Computed values

formula	case	functional	remark	slab energy in excess of the bulk crystal divided by the total area of both surfaces [J/m2]	relative energy with the bulk monoclinic (P21/c) phase set to zero [meV per cation]	abs. face-to-face vacuum-level offset [eV]
isolated slab with 2 metal-atom layers built from bulk P42/nmc HfO2 in the (110) orientation	indexed to lattice parameters 3.6, 3.6 and 5.2 Å, clean slab with relaxed in-plane lattice vectors, areas of the bulk-truncated slab	r2SCAN on r2SCAN+rVV10 geometries	not checked against measurements; the film left that phase as it relaxed, and what it became depends on the search	0.741	749.0	0.00